First-principles data

Within HSE06, Ca₂Au₂SbAs in P3m1, no. 156 is found to have a theoretical band gap of 0.00 eV.

Within r2SCAN, intermetallic Rh₂FeSn in Fm3̄m, no. 225 is found to have an average atomic basin volume of rhodium from Bader analysis of 17.1 Å3, an average atomic basin volume of iron from Bader analysis of 10.9 Å3 and an average atomic basin volume of tin from Bader analysis of 15.0 Å3.

Within r2SCAN, intermetallic La₅Ni₅Cu₂ in C2/m, no. 12 is found to have an E_f of -0.20 eV atom⁻¹.

Cs4Rb2SbAs in P-6m2 was studied in r2SCAN+rVV10 shifted to the HSE06 gap, where its long-wavelength index of refraction equals 2.63, its electronic part of the relative permittivity (εel) equals 6.90, its n(589 nm) equals 2.55, its birefringence Δn at long wavelengths equals 0.068, its birefringence at 589 nm equals 1.217 and its direct optical absorption onset E_onset at 1 μm⁻¹ equals 0.91 eV.

Within r2SCAN, intermetallic Ca₅Pt₄Ag in P4/mmm, no. 123 is found to have a B0 of 67 GPa.

Within r2SCAN, intermetallic Y₂CoNi₂ in Immm, no. 71 is found to have a product of resistivity and electron mean free path along the least favourable axis of 25.2 ×10⁻¹⁶ Ω m².

Within r2SCAN, intermetallic Zn₄Ga₄Sn in C2/m, no. 12 is found to have a plasma energy of 8.27 eV, an rms Fermi velocity ⟨v_F²⟩^(1/2) of 12.2 ×10⁵ m/s, a resistivity–mean free path product (ρλ) of 9.46 ×10⁻¹⁶ Ω m², an ωp,min of 7.08 eV, a max. plasma freq. of 9.34 eV and a product of bulk resistivity and mean free path (ρ0λ) along the optimal axis of 7.60 ×10⁻¹⁶ Ω m².

Within r2SCAN, SrLa₄Al₄TiO₁₅ in Cmmm, no. 65 is found to have a volume of 11.1 Å³/atom.